sixfold-coordinated site on GaF$_3$(01$\bar{1}$2), reaction Ga* + 3 F* + Hacac(g) → Ga vacancy + GaF2(acac)(g) + HF(g) at a top Ga atom (originally bonded to 6 F), 2.01 nm² surface cell / RPBE//r2SCAN+rVV10 (remark: r2SCAN+rVV10 missed its lab check on which materials etch) / ΔE$_{overall}$ per atom removed: 1.33 eV
amorphous HfO2 with 6.7 OH per nm², reaction O-H* + HfCp2Me2 → O-Hf(C5H5)Me2* + CpH (HfCp2Me2 = bis(cyclopentadienyl)dimethylhafnium) at a full inhibitor layer of acetylacetone (enol) (bound by Hacac + OH* → C5H7O2* + H2O; 3.3 per nm²), less one molecule per cell,, 1.19 nm² cell, gas at 10 Pa / transition-state theory on optB88-vdW//r2SCAN+rVV10 (remark: not checked against measurements; from a constrained structure, not a true saddle; one patch of a glass that a learned potential made; with estimated vibrations) / log10 k$_{fwd}$ (k$_{fwd}$ in s⁻¹, adsorbed reactant) at 250 °C: -27.5
the reaction MoO2(CH3)Br* + H* → MoO2Br* + CH4* on Mo(110) / optB88-vdW//rev-vdW-DF2 (remark: this method puts whole depositions too far uphill) / ΔE$_{rxn}$ (species adsorbed separately): 0.39 eV
Fe–Au pair (neutral atoms, isolated), spin treatment: unrestricted, state: lowest found / scalar-relativistic Hartree-Fock (remark: unlike r2SCAN's) / 2M_S at R = 1.3 Å: 5 / 2M_S at R = 1.4 Å: 5